First-principles data

Within SG4, a (110) slab of LaGa4Al (space group Cmcm) (film 8.6 angstroms in thickness) is found to have a work function of 3.23 eV. Within r2SCAN+SOC, the (311) surface of purple plague (AuAl2) (space group Fm-3m) (16.3 Å film) is found to have a work function of 4.68 eV. Within r2SCAN, a (001) slab of Cr2ZrS4 (space group C2/m) (film 5.4 angstroms in thickness) is found to have a work function of 4.71 eV. A sheet of MoReS4 (space group Pc) (2 layers) was studied in r2SCAN+D3(BJ), where its work function equals 4.50 eV.